gas-phase reaction TeEt2 → TeEt + Et / PBE0-D3(BJ) / d(Te-C) to the leaving ligand in the reactant 2.150 Å / total Wiberg-Mayer bond order to the leaving ligand 0.97 / relaxed bond stiffness (inverse compliance) of the bond being cleaved 205 N/m / q$_{Bader}$(leaving ligand) in the reactant -0.19 e / vertical electronic dissociation energy (unrelaxed fragments) 274 kJ mol⁻¹